Simulation summary

According to harmonic transition-state theory on r2SCAN+rVV10//rev-vdW-DF2, the splitting of CH2NCH* into CH2N* and CH* on the tetragonal MoSi2(112) surface with silicon as the outermost layer (remark: the same calculation in rev-vdW-DF2 missed its lab check on barriers; the surface itself rearranges) has a log₁₀ of the forward rate constant k_f (s⁻¹) at 200 °C of -1.8, a log₁₀ of the forward rate constant k_f (s⁻¹) at 300 °C of 0.8, a log₁₀ of the forward rate constant k_f (s⁻¹) at 400 °C of 2.7 and a log10 of the reverse rate coefficient in s⁻¹ per surface site at 300 °C, for unit coverages of the reacting species of -5.2.

At the harmonic transition-state theory on r2SCAN+rVV10//rev-vdW-DF2 level, the splitting of surface-bound C2H2 into 2 surface-bound CH fragments on rhodium(111) with a pre-existing carbon coverage of 4.0 atoms per nm² (1.01 nm² surface supercell) (remark: the same calculation in rev-vdW-DF2 missed its lab check on clean surfaces' barriers; the barrier may be far too high, as the top wasn't joined to the reactant; no saddle, as the path falls straight to the products; the slab's lower magnetic state isn't used) shows a log₁₀ of the forward rate constant k_f (s⁻¹) at 200 °C of 5.4, a log₁₀ of the forward rate constant k_f (s⁻¹) at 300 °C of 6.7, a log₁₀ of the forward rate constant k_f (s⁻¹) at 400 °C of 7.6 and a log10 of the reverse rate coefficient in s⁻¹ per surface site at 300 °C, for unit coverages of the reacting species of 4.3.

According to harmonic transition-state theory on rev-vdW-DF2, the formation of Mo(PF3)3* and NH* from Mo(NH)(PF3)3* on the Mo/N-terminated (001) facet of β-phase Mo2N (remark: this method missed its lab check on barriers) has a log₁₀ of the forward rate constant k_f (s⁻¹) at 200 °C of 7.8, a log₁₀ of the forward rate constant k_f (s⁻¹) at 300 °C of 8.8, a log₁₀ of the forward rate constant k_f (s⁻¹) at 400 °C of 9.5 and a log10 of the reverse rate coefficient in s⁻¹ per surface site at 300 °C, for unit coverages of the reacting species of 8.2.

According to harmonic transition-state theory on RPBE//rev-vdW-DF2, Me-amd* + N2H4* → HMe-amd* + NH2NH* on the Ru(10-11) surface (HMe-amd: N,N'-dimethylacetamidine, Me-amd: N,N'-dimethylacetamidinate) has a log10 of the forward rate coefficient in s⁻¹ per surface site at 200 °C, for unit coverages of the reactants of 4.7, a log10 of the forward rate coefficient in s⁻¹ per surface site at 300 °C, for unit coverages of the reactants of 6.0, a log10 of the forward rate coefficient in s⁻¹ per surface site at 400 °C, for unit coverages of the reactants of 6.9 and a log10 of the reverse rate coefficient in s⁻¹ per surface site at 300 °C, for unit coverages of the reacting species of 3.7.